Fe₅MnSe₆ in P3̄m1, In_Fe (site 2 of 3), 20% In
functional: vdW-DF-C09
mean density of states in a window of roughly ±0.4 eV centred on EF: 0.886 states/eV per atom
degree of spin polarisation around EF: -11.37 %
cell spin magnetic moment: 5.206 Bohr magnetons
largest atomic spin magnetic moment: 3.140 Bohr magnetons

CdSeSnTe in R3m
functional: PBEsol
calculated energy gap: 0.00 eV

lithium zinc phosphide (LiZnP), film, in (110) orientation,, about 8 Å thick, with Ag for the outermost Li
functional: HSE06@PBE
calculated energy gap: 1.18 eV

Nb2Rh5Cu2Al5 in P4mm
functional: PBEsol
calculated density: 8.366 g/cm3
nearest-neighbor distance averaged over all atoms: 2.575 Å
cell parameter a: 2.916 Å
lattice parameter c: 22.47 Å
mean interatomic distance between niobium and its 14 nearest neighbouring atoms: 2.894 Å

ordered SrTe₀.₇₅S₀.₂₅ in Pm3̄m
functional: MACE-MPA-0 (machine-learned potential)
vt (polycrystal): 2.248 km s⁻¹
Debye temperature (elastic): 225.7 K

MnRhP4 in P2/m
functional: MACE-MPA-0 (machine-learned potential)
softest optical mode frequency at q = 0 (negative if unstable): 168.1 cm^-1

HfSTe in P3m1, Bi_Te, 1 in 9
functional: PBE+D3(BJ)
mean density of states in a window of roughly ±0.4 eV centred on EF: 0.286 states/eV per atom

InN₃ScY, film, in (010) orientation,, about 7 Å thick (on the ordered crystal's own axes)
functional: PBE
E_vac − E_VBM: 3.89 eV

InGaSb2 in P3m1, Ti substituting for In, 1 in 9
functional: PBE
remark: doubtful: the moment doesn't fit the electron count, so bands are partly filled on this k-mesh
cell spin magnetic moment: 0.742 Bohr magnetons
largest atomic spin magnetic moment: 0.553 Bohr magnetons

Cd₃N₄W in Pmn2₁
functional: r2SCAN
electron effective mass m*: 0.74 m0

alpha-tantalum hemicarbide
functional: SevenNet-0 (machine-learned potential)
formation energy: -0.63 eV atom⁻¹
experimental value: formation enthalpy -51 kcal/mol (298 K)

AuCoCuIn in F4̄3m
functional: LDA
cell parameter a: 6.081 Å
calculated density: 12.83 g/cm3
nearest-neighbor distance averaged over all atoms: 2.633 Å
minimum interatomic distance: 2.633 Å

Hf₂NbO₈Ti in Pmmm
functional: LDA
cell parameter a: 3.082 Å
lattice parameter b: 6.652 Å
lattice parameter c: 6.721 Å

CHfN₂Nb₂ (001) in Immm, 9.4 Å film
functional: PBE
mean density of states in a window of roughly ±0.2 eV centred on EF: 0.361 states/eV per atom

MgHgZnTe3 in P3m1, (11-20) surface, 9.0 Å film
functional: HSE06@PBE
calculated energy gap: 2.20 eV

NbS₂Se₂W in P3m1, V_Se⁰ (next to 3 W), 24-atom cell
functional: GFN1-xTB (tight binding)
mean density of states in a window of roughly ±0.4 eV centred on EF: 0.567 states/eV per atom

Ga2BAs3 in Imm2, (100) surface, 3.8 Å film
functional: PBE
calculated min. direct gap: 1.665 eV

indium bismuthide (InBi) in P4/nmm, Pb_In, 1 in 16
functional: PBE
substitution energy: 0.08 eV

Ni2GeSi in Pmn21, (100) surface, 8.5 Å film
functional: PBE
workfunction: 4.67 eV

Au₂Ca₂Pb (100) in P4/mbm, 7.8 Å film
functional: LDA
E_surf: 1.00 J m⁻²

Al₃As₅Ga₂InP in Cm
functional: PET-OMat-S (machine-learned potential)
bulk elastic modulus: 63 GPa

Al₅GaN₆ in P31m, Zn_Al (site 2 of 2), 20% Zn
functional: HSE06
remark: doubtful
cell spin magnetic moment: 0.111 Bohr magnetons
largest atomic spin magnetic moment: 0.023 Bohr magnetons

Li3In in I4/mmm, (100) surface, 8.4 Å film
functional: r2SCAN
workfunction: 3.43 eV

Ga3AlO6 in Cm, neutral O vacancy (site 5 of 6), 30-atom cell
functional: PBEsol
avg. 1NN radial relaxation around the defect (+ outward, − inward): -0.114 Å
largest displacement magnitude among host-lattice atoms: 0.392 Å